[LDA] SrAuBi (space group P6_3/mmc): enthalpy of formation = -0.8 eV/atom
[r2SCAN+D3(BJ)] AlInSi2O6 (space group P312): enthalpy of formation = -2.1 eV/atom
[r2SCAN] MnNi2InN (space group P4/mmm) (remark: doubtful): enthalpy of formation = -0.2 eV/atom
[r2SCAN] CuScSeTe (space group R3m): enthalpy of formation = -0.9 eV/atom
[MS2] LiTaIrAl (space group F-43m): enthalpy of formation = -0.6 eV/atom
[r2SCAN] RaSrSTe (space group Cm): enthalpy of formation = -2.1 eV/atom
[PBEsol] PbHg3Se3Te (space group Pmm2): enthalpy of formation = -0.2 eV/atom
[TPSS] SnPb3 (space group Pmmn) (remark: doubtful: it includes the strain energy of another functional's geometry): enthalpy of formation = 0.3 eV/atom